tetragonal MnSrAsF(101) slab [#129], Sr termination above MnF / DFT (r2SCAN) / isotropic surface stress f (tensile positive): -0.1 N/m
PdCu3N [Pm-3m], (110) surface, ending in half a plane of Cu over PdCuN / DFT (r2SCAN) / isotropic surface stress f (tensile positive): 1.5 N/m